Calculated properties

r2SCAN on r2SCAN+rVV10 geometries run on m-ZrO2 (-101) slab in vacuum (P21/c, 16 cation layers), clean slab (remark: not checked against measurements) finished: surface energy σ (mean of both faces) = 1.5 J m⁻², energy measured from that of the bulk P21/c monoclinic structure = 201.8 meV per cation, magnitude of the vacuum potential step across the slab = 0.00 eV
HSE06 on r2SCAN+rVV10 geometries run on m-Hf0.5Zr0.5O2 (111) slab in vacuum (P21/c, 2 cation layers), alternately stacked Hf and Zr planes, 2 F replacing one O at a coverage of 4 substitution(s) per 49 Å² cell on each face (remark: not checked against measurements; it may have no barrier to the lower form; only metastable) finished: surface energy σ (mean of both faces, relative to the crystal and free HF and H2O at 0 K) = -0.7 J m⁻², formation energy relative to bulk monoclinic P21/c and gas-phase HF and H2O at 0 K = -527.8 meV per cation, oxygen-to-fluorine substitution energy of the bare film per O replaced by 2 F (reactant HF, byproduct H2O, negative if favorable) = -1.497 eV, magnitude of the vacuum potential step across the slab = 0.03 eV, change in ionization potential relative to the bare film (from the bulk VBM, averaged over both surfaces) = 2.99 eV
one-shot HSE06 on r2SCAN+rVV10 orbitals and geometries run on free-standing (111) slab of cubic (Fm-3m) HfO2 with 5 cation layers, adsorbate-free, no symmetry breaking allowed (remark: not checked against measurements; keeps its phase only while its symmetry is held) finished: surface energy σ (mean of both faces) = 1.0 J m⁻², energy measured from that of the bulk P21/c monoclinic structure = 507.4 meV per cation